With PBEsol on HSE06 geometries, we obtain for the Re_C defect in diamond (C) (charge 0, spin 1/2, about D2d symmetry, nucleus: Re with 12 C at 1.85 to 2.60 Å, part of the defect and with the most spin) a net spin within the atom's Voronoi cell of 0.665 electrons.
With PBEsol on HSE06 geometries, we obtain for a Te_Si-Al_Si pair in Si-I (charge 0, spin 1/2, about C3v symmetry, nucleus: Si with 4 Si at 2.36 Å, 4.49 Å from the atom with the most spin, mean of 3 alike) (remark: the cell is far too small for this state) a net spin within the atom's Voronoi cell of 0.004 electrons.